Calculated properties

[r2SCAN] Ho₂HgO₄ (No. 12), evaluated at temperature T = 600 K: median mean free path (MFP) of heat-conducting phonons = 23 nm, median speed of heat-carrying phonons = 2.1 km s⁻¹, τ_median of heat-conducting phonons = 8.9 ps